| Compound | Method | Remark | Result |
|---|---|---|---|
| HfSe$_{2}$/GaS bilayer | r2SCAN+rVV10 with HSE06 band edges | this method failed a lab check: barrier for holes | band offset VBM(bottom layer) − VBM(top layer) -0.945 eV |
| 2L-MgAl$_{2}$Te$_{4}$ | r2SCAN+rVV10 | - | normal stiffness per unit area 31.5 GPa/nm; interlayer shear stiffness 8.48 GPa/nm; interlayer distance between facing atomic planes 3.58 Å |